Calculated properties

Q: What does hybrid DFT (HSE06) give for monoclinic Mg9In2N8 (magnesium indium nitride) (space group #5)?
A: The calculated band gap Eg is 1.72 eV.

Task: estimate the r²SCAN+rVV10 result for cubic Li2AgAs (lithium silver arsenide) (space group #216).
Answer: G 26 GPa and Young's modulus 69 GPa

Task: estimate the DFT (PBEsol) result for tetragonal NaSr4O4F(100) (space group #87).
Answer: surface energy 0.65 J m⁻²

Task: estimate the DFT (r2SCAN) result for the (111) surface of CoRhGeO5 (space group P21/c) (no spin).
Answer: surface energy 1.54 J m⁻²

Q: What does r²SCAN+rVV10 give for rhombohedral Mg3Ge2Se2 (space group #166)?
A: The ΔEf is -0.74 eV per atom.

Q: What does hybrid DFT (HSE06) give for monoclinic AgCu3O4 (silver copper oxide) (space group #10) (remark: the magnetic order is undecided)?
A: The net magnetic moment μ is 0.00 μB per atom.

Q: What does DFT (r2SCAN) give for orthorhombic VAuB (vanadium gold boride) (space group #63)?
A: The volume is 11.9 A^3/atom.

Q: What does DFT (r2SCAN) give for rhombohedral ordered Sn0.25Ge0.75WO4 (space group #146)?
A: The ΔEf is -1.92 eV per atom.

Q: What does DFT (r2SCAN) give for orthorhombic CaGeSiO5 (space group #19)?
A: The net magnetic moment μ is 0.00 μB per atom.

Q: What does DFT (r2SCAN) give for Na2Lu4Si8PN17 (space group Cm)?
A: The r2SCAN-calculated ε_inf is 4.40.

Task: estimate the the study of doping limits (r²SCAN, against HSE06's band edges) result for rhombohedral BiZnO3 (bismuth zinc oxide) (space group #146).
Answer: n-type pinning energy below the CBM 1.21 eV

Q: What does r²SCAN0 give for triclinic Sr16Zr7TeO32 (space group #1)?
A: The net magnetic moment μ is 0.00 μB per atom.

Task: estimate the DFT (r2SCAN) result for CsTa26Nb4S4 (space group P4/mmm).
Answer: net magnetic moment μ 0.00 μB per atom

Q: What does hybrid DFT (HSE06) give for cubic Sr2Pa2O7 (strontium protactinium oxide) (space group #227)?
A: The calculated smallest valence-to-conduction band separation at the same k-point is 2.98 eV.

Q: What does DFT (r2SCAN) give for orthorhombic Th3Os4Si4 (thorium osmium silicide) (space group #71)?
A: The volume is 19.2 A^3/atom.

Task: estimate the rev-vdW-DF2 result for orthorhombic InGaS3 (indium gallium sulfide) (space group #36).
Answer: volume 22.6 A^3/atom

Task: estimate the r²SCAN+rVV10 result for the (11-20) surface plane of rhombohedral KBe6I13 (potassium beryllium iodide) (space group #148).
Answer: ionization potential (IP) 5.30 eV

Q: What does r²SCAN+rVV10 give for tetragonal ordered Cs0.5Rb0.5ScO2(001) (space group #129)?
A: The ionization potential (IP) is 3.02 eV.

Q: What does DFT (r2SCAN) give for tetragonal Na-Fe-Pt compound NaFe4Pt2(100) (space group #136)?
A: The surface energy is 1.44 J m⁻².

Task: estimate the r²SCAN+rVV10 result for a neutral missing Ba atom in orthorhombic Ba5SiB2N6 (space group #44) (Ba-rich regime).
Answer: formation energy 2.37 eV

Task: estimate the r²SCAN+U, scaled to measurement result for tetragonal Ca(BF4)2 (space group #119) (ion: Mn2+).
Answer: photoluminescence (PL) emission energy of divalent manganese from r2SCAN with a Hubbard U correction 2.80 eV

Task: estimate the DFT (PBEsol) result for W2Os3Ir3 (space group P21/m).
Answer: ΔEf -0.14 eV per atom

Q: What does DFT (r2SCAN) give for Sc3PbB5 (space group P-6m2)?
A: The volume is 12.7 A^3/atom.

Q: What does r²SCAN+rVV10 give for a neutral missing Sb atom in monoclinic Ag3SbTe4 (space group #12) (Sb-rich regime)?
A: The formation energy is 0.99 eV.

Q: What does DFT (r2SCAN) give for monoclinic Ba3BiO5 (barium bismuth oxide) (space group #12)?
A: The net magnetic moment μ is 0.00 μB per atom.

Task: estimate the DFT (r2SCAN) result for tetragonal YFeSi (yttrium iron silicide) (space group #129).
Answer: mass density 5.20 g/cc, E_compound − E_competing phases 53 meV per atom and electronic density of states at the Fermi level N(EF) 0.34 per eV per atom

Q: What does r²SCAN+rVV10 give for the (001) surface of Ba2ZnGaAsO3 (space group P4/nmm)?
A: The semilocal ionisation potential IP = E_vac − EV is 1.85 eV and the depth of the conduction band minimum below the vacuum level in semilocal DFT is 1.56 eV.

Q: What does DFT (r2SCAN) give for orthorhombic Ni-Pd compound Ni3Pd13 (space group #38)?
A: The elongation of the equilibrium crystal habit is 1.01, the Wulff shape flatness is 1.01, the ⟨γ⟩_Wulff is 1.61 J m⁻² and the energy of formation of a 5 nm nanocrystal is 0.188 eV per atom.

Q: What does optB88-vdW give for monoclinic LiAgVO3(OH) (space group #4)?
A: The mass density is 3.80 g/cc and the E_compound − E_competing phases is 45 meV per atom.

Q: What does DFT (r2SCAN) give for cubic Co3NiSi8 (cobalt nickel silicide) (space group #221)?
A: The mass density is 5.06 g/cc, the E_compound − E_competing phases is -10 meV per atom, the cohesive energy Ec is 5.10 eV per atom and the electronic density of states at the Fermi level N(EF) is 0.26 per eV per atom.

Q: What does DFT (r2SCAN) give for tetragonal CsNa2Ba2H4I2Cl (space group #139)?
A: The volume is 26.7 A^3/atom.

Q: What does DFT (r2SCAN) give for triclinic Bi7SbO12 (space group #1)?
A: The calculated band gap Eg is 1.94 eV.